Calculated properties

DFT-r2SCAN run on ordered Pd3In0.25Ga0.75 (space group P4/mmm) finished: avg. Bader vol. (Pd) = 15.8 Å^3, avg. Bader vol. (In) = 14.5 Å^3, avg. Bader vol. (Ga) = 12.0 Å^3
r²SCAN+SOC run on V2CrMn (space group F-43m) finished: μ_orb of Cr (spins ∥ a) = -0.019 μB, μ_orb of Mn (spins ∥ a) = 0.003 μB
DFT-r2SCAN run on Mn2PdPt9 (space group P4/mmm) finished: mean atomic volume = 15 Å³/atom
r²SCAN+rVV10 run on In2TaBr6 (space group P-1) finished: m_e* = 2.60 m0
r²SCAN+rVV10 run on ordered BaCd0.5Zn0.5OTe (space group P3m1) finished: Cd-site V_zz = -10.3 ×10²¹ V/m², η of the EFG at Cd = 0.00, Zn-site V_zz = -7.55 ×10²¹ V/m², η of the EFG at Zn = 0.00, abs(C_Q) for Zn = 22.3 MHz, position of the highest-frequency peak in the zinc NQR spectrum = 6.69 MHz
r²SCAN+rVV10 run on FrLuTe4 (space group P4/nbm) finished: occupied Te 5p band center relative to the valence band maximum = -3.20 eV
DFT-r2SCAN run on Hf2Rh2Au (space group P4/mbm) finished: CIE L* = 74, colour parameter a* = 0.00, CIELAB b* (+ yellow, − blue) = 2, CIELAB chroma = 2
DFT-r2SCAN run on SrGeS2 (space group Pm) finished: stiffness matrix element C44 = 34.1 GPa, stiffness matrix element C55 = 21.6 GPa, stiffness matrix element C66 = 43.9 GPa, stiffness matrix element C15 = -7.4 GPa, stiffness matrix element C25 = -0.4 GPa, stiffness matrix element C35 = -6.7 GPa